DFT (r2SCAN) gives an As dangling bond (back-bonds to one As, one Ga and one In) near Al₂O₃ on In₀.₅Ga₀.₅As(001) with an As-terminated surface (0.9 Å into the In0.5Ga0.5As from interface 1, the upper As-terminated (001) face of In0.5Ga0.5As against Al2O3) (remark: one site in one model; shallow levels aren't counted) an equilibrium defect charge state across the full band gap of In₀.₅Ga₀.₅As of -1 e.